clean copper (111) surface, reaction HfCp(NMe2)3 → C11H22HfN3* + H* (by C-H scission; HfCp(NMe2)3 = (cyclopentadienyl)tris(dimethylamido)hafnium) at a full inhibitor layer of ethanol (bound by EtOH → C2H5O* + ½ H2; 4.7 per nm²), less one molecule per cell,, 1.48 nm² supercell, gas pressure 10 Pa
functional: transition-state theory on rev-vdW-DF2//r²SCAN+rVV10
remark: not checked against measurements; assumes that the H is carried off; the inhibitors move aside, over an unknown barrier; with estimated vibrations
lg(r_net / s⁻¹) per site, competing pathways excluded, T = 150 °C: -9.0
lg(r_net / s⁻¹) per site, competing pathways excluded, T = 250 °C: -7.8
lg(r_net / s⁻¹) per site, competing pathways excluded, T = 350 °C: -6.9